MS2 predicts that BiTaSc$_2$N$_4$ (P-6m2, hexagonal) has a calculated VBM–CBM gap of 0.00 eV.
hybrid DFT (HSE06) predicts that a sheet of MoS$_2$ (+2% uniaxial strain along the shortest lattice vector, other dimensions fixed) has a calculated VBM–CBM gap of 1.94 eV.
DFT-PBEsol gives ordered ZnS$_{0.75}$Se$_{0.25}$ (P3m1, trigonal) a calculated VBM–CBM gap of 1.55 eV.
PBE0@PBE gives a sheet of CdTeMoO$_6$ a calculated VBM–CBM gap of 5.37 eV.